Task: estimate the r2SCAN+rVV10 result for KSbO3 in R-3.
Answer: crystal density 4.56 g/cm^3, decomposition energy ΔE_d (compound minus competing phases) 11 meV per atom and cohesive energy (E_coh) 4.26 eV/atom

Task: estimate the r2SCAN+rVV10 result for strontium tantalum oxide (Sr4Ta6O19) in No. 197.
Answer: crystal density 6.97 g/cm^3, decomposition energy ΔE_d (compound minus competing phases) 89 meV per atom and cohesive energy (E_coh) 7.09 eV/atom

Q: What does r2SCAN meta-GGA give for W2Ni21B6 in Fm-3m?
A: The crystal density is 9.86 g/cm^3, the decomposition energy ΔE_d (compound minus competing phases) is -3 meV per atom, the cohesive energy (E_coh) is 5.42 eV/atom and the DOS at the Fermi level is 0.53 per eV per atom.

Q: What does r2SCAN meta-GGA give for calcium palladium vanadium oxide (Ca12PdV7O32) in No. 1?
A: The crystal density is 3.69 g/cm^3, the decomposition energy ΔE_d (compound minus competing phases) is 31 meV per atom and the cohesive energy (E_coh) is 5.83 eV/atom.